Crystal & Symmetry & Case & Functional & Remark & Result \\
\hline
D019 MoCo3 & P63/mmc & In substituting for Mo, 1 in 6 & GGA-PBEsol & - & electronic DOS in a window of about ±0.4 eV centered on the Fermi energy 1.063 states/eV per atom; total magnetic moment per cell 0.000 Bohr magnetons; largest on-site spin moment 0.000 Bohr magnetons \\
monoclinic Zr8C3N5 & Cm, monoclinic & - & r2SCAN+rVV10 & - & electronic DOS in a window of about ±0.4 eV centered on the Fermi energy 0.248 states/eV per atom \\
tetragonal TiPd & P4/mmm, tetragonal & Cu_Pd, 1 out of 16 & HSE & - & electronic DOS in a window of about ±0.4 eV centered on the Fermi energy 0.896 states/eV per atom \\
cubic FeHfF6 & Fm-3m, cubic & In_Hf, 1 out of 4 & MS-PBEl & - & electronic DOS in a window of about ±0.4 eV centered on the Fermi energy 0.254 states/eV per atom; spin polarization near the Fermi level -100 %; total magnetic moment per cell 17 Bohr magnetons; largest on-site spin moment 3.927 Bohr magnetons \\
rhombohedral TiNiAl5 & R3m, rhombohedral & - & LDA & - & electronic DOS in a window of about ±0.4 eV centered on the Fermi energy 0.543 states/eV per atom \\
CaAu6Zn6 & P6/mmm & - & vdW-DF3-opt1 & - & electronic DOS in a window of about ±0.4 eV centered on the Fermi energy 0.331 states/eV per atom \\
cubic nickel antimony sulfide (NiSbS) & P2_13, cubic & - & r²SCAN & - & electronic DOS in a window of about ±0.4 eV centered on the Fermi energy 0.453 states/eV per atom \\
cubic V6GeSb & Pm-3, cubic & Zn_Ge, 1 out of 4 & HSE & - & electronic DOS in a window of about ±0.4 eV centered on the Fermi energy 0.765 states/eV per atom \\
rhombohedral Hf2CoNiSi2 & R3m, rhombohedral & - & r²SCAN & - & electronic DOS in a window of about ±0.4 eV centered on the Fermi energy 0.762 states/eV per atom; spin polarization near the Fermi level -33.68 %; largest on-site spin moment 0.653 Bohr magnetons \\
orthorhombic Ba2As & Pnma, orthorhombic & V_Ba⁰ (10-fold site), simulation box of 24 atoms & HSE12s & - & electronic DOS in a window of about ±0.4 eV centered on the Fermi energy 0.698 states/eV per atom \\
rhombohedral W2TiSi2C5 & R3m, rhombohedral & Ge_C (site 3 of 5), 1 out of 20 & r²SCAN & - & electronic DOS in a window of about ±0.4 eV centered on the Fermi energy 0.367 states/eV per atom \\
orthorhombic Ta2RuNi5 & Cmmm, orthorhombic & - & rev-vdW-DF2 & - & electronic DOS in a window of about ±0.4 eV centered on the Fermi energy 0.578 states/eV per atom \\
cubic HfZrMoZn & F-43m, cubic & V_Mo⁰, simulation box of 32 atoms & r²SCAN & - & electronic DOS in a window of about ±0.4 eV centered on the Fermi energy 0.766 states/eV per atom \\
tetragonal PdCuZn2 & P4/mmm, tetragonal & - & HSE & doubtful: it relaxed to a cell whose proportions differ from the given one's by over 8% & electronic DOS in a window of about ±0.4 eV centered on the Fermi energy 0.281 states/eV per atom \\
Co2AlSi2 & P-3m1 & As substituting for Si, 1 in 18 & LDA & - & electronic DOS in a window of about ±0.4 eV centered on the Fermi energy 0.312 states/eV per atom \\
monoclinic Hf3S4Te2 & C2/m, monoclinic & - & rev-vdW-DF2 & doubtful: the average over energy may be far from the value at the Fermi level itself, and can even change the other way & electronic DOS in a window of about ±0.4 eV centered on the Fermi energy 0.177 states/eV per atom \\
orthorhombic Pd3In & Pmmn, orthorhombic & Hg_In, 1 out of 8 & WC & - & electronic DOS in a window of about ±0.4 eV centered on the Fermi energy 0.561 states/eV per atom \\
hexagonal Pt2Zn3Sn2 & P6_3/mmc, hexagonal & Pt_Zn⁰ (9-fold site), simulation box of 42 atoms & r2SCAN+SOC & - & electronic DOS in a window of about ±0.4 eV centered on the Fermi energy 0.271 states/eV per atom \\
HfTiMoSi6 & P2 & - & vdW-DF3-opt1 & - & electronic DOS in a window of about ±0.4 eV centered on the Fermi energy 0.292 states/eV per atom \\
tetragonal Y2Pd4Ga3Ge & P-4m2, tetragonal & Pd_Ga⁰ (5-fold site), simulation box of 30 atoms & r²SCAN & - & electronic DOS in a window of about ±0.4 eV centered on the Fermi energy 0.483 states/eV per atom \\
hexagonal Nb4AlGeC2 & P-6m2, hexagonal & Ar_i⁰, simulation box of 32 atoms & HSE & - & electronic DOS in a window of about ±0.4 eV centered on the Fermi energy 0.344 states/eV per atom \\
Ba2CuGe3 & Fmmm & neutral Ba vacancy (next to 2 Cu and 10 Ge), 24-atom cell & GGA-PBEsol & - & electronic DOS in a window of about ±0.4 eV centered on the Fermi energy 0.432 states/eV per atom \\
monoclinic Sn5Ge2Si5 & Pm, monoclinic & Al_Si (site 4 of 5), 20% Al doping & r²SCAN & - & electronic DOS in a window of about ±0.4 eV centered on the Fermi energy 0.164 states/eV per atom \\
hexagonal Zr2In & P6_3/mmc, hexagonal & - & GGA-PBEsol & - & electronic DOS in a window of about ±0.4 eV centered on the Fermi energy 1.038 states/eV per atom \\
hexagonal Nb4VN5 & P-6m2, hexagonal & C_N (site 2 of 3), 1 out of 20 & r2SCAN+D3(BJ) & - & electronic DOS in a window of about ±0.4 eV centered on the Fermi energy 0.215 states/eV per atom \\
orthorhombic AuCuAl & Ama2, orthorhombic & V_Cu⁰, simulation box of 36 atoms & HISS & - & electronic DOS in a window of about ±0.4 eV centered on the Fermi energy 0.209 states/eV per atom \\
orthorhombic RhCo2Ni3Al6 & Amm2, orthorhombic & Pd_Co (site 2 of 2), 1 out of 4 & WC & - & electronic DOS in a window of about ±0.4 eV centered on the Fermi energy 0.508 states/eV per atom; spin polarization near the Fermi level 1.03 %; largest on-site spin moment 0.425 Bohr magnetons \\
orthorhombic Mn2Co3Si & Cmmm, orthorhombic & - & r²SCAN & - & electronic DOS in a window of about ±0.4 eV centered on the Fermi energy 0.573 states/eV per atom; spin polarization near the Fermi level 43.98 %; largest on-site spin moment 3.379 Bohr magnetons \\
orthorhombic RuWNiCuAl4 & Fmm2, orthorhombic & - & vdW-DF & - & electronic DOS in a window of about ±0.4 eV centered on the Fermi energy 0.353 states/eV per atom \\
trigonal Ba3Zr2TaO9 & P-3m1, trigonal & V_O⁰ (next to 2 Zr), simulation box of 30 atoms & HSE & - & electronic DOS in a window of about ±0.4 eV centered on the Fermi energy 0.213 states/eV per atom \\
trigonal Zr2Ni3CuGa2 & P3m1, trigonal & Sn_Ga (next to 3 Cu and 3 Ni), 1 out of 8 & GGA-PBEsol & - & electronic DOS in a window of about ±0.4 eV centered on the Fermi energy 0.582 states/eV per atom \\
Pd7Ag & Fm-3m & - & SCAN & - & electronic DOS in a window of about ±0.4 eV centered on the Fermi energy 1.321 states/eV per atom \\